Calculated properties

| crystal | method | height of the silicon atom over the uppermost atoms of the pristine surface [Å] | off-center displacement of Si [Å] | nearest Si–Al separation [Å] | nearest Si–Ti separation [Å] | partial charge on Si from Bader analysis [e] | max. host atom displacement [Å] |
|---|---|---|---|---|---|---|---|
| Si_Al in Al3Ti(110) (Al termination, depth 5.4 Å) | rev-vdW-DF2 | -5.38 | 0.02 | 2.67 | 2.80 | -1.58 | 0.05 |